According to HSE06, tetragonal Ti2VCN2 [I4/mmm] (remark: doubtful: it includes the strain energy of another functional's geometry) has a heat of formation of -1.41 eV atom⁻¹. At the MACE-MPA-0 (machine-learned potential) level, CsBiSSe [R3m] shows an incompressibility of 33 GPa. At the PET-OMAD-S (machine-learned potential) level, orthorhombic Ta2NbWRu2 [Cmmm] shows an arithmetic mean of the Voigt and Reuss shear moduli of 95.59 GPa, a VRH-averaged elastic modulus E of 253.7 GPa, a ν (Hill average) of 0.327, an aggregate compressional wave velocity V_P of 5.030 km s⁻¹, a S-wave velocity of the polycrystalline material of 2.550 km s⁻¹ and a θ_D^el of 338.9 K. According to r2SCAN, monoclinic HfTi3V6Mo4 [Cm] has a DOS within ~0.4 eV of E_F of 1.293 states/eV per atom and a ΔH_mix relative to Ti2V3Mo2 (R-3m) and Hf2V3Mo2 (R-3m) of 2.483 meV/atom. At the PBEsol level, tetragonal EuZnSbF [P4/nmm] shows an incompressibility of 54 GPa. At the HSEsol level, tetragonal Sr2ZrAlO6 [I4/mmm] shows a DOS within ~0.4 eV of E_F of 0.354 states/eV per atom. According to PBEsol, a neutral Cu_i center in trigonal GaAl3PAs3 [P3m1] (32-atom supercell, elemental reference states) has an E_f of 1.61 eV. According to PBEsol, a neutral Ba_Bi center in monoclinic BaAgBiS3 [P2_1/m] (24-atom supercell, elemental reference states) has an E_f of -2.44 eV.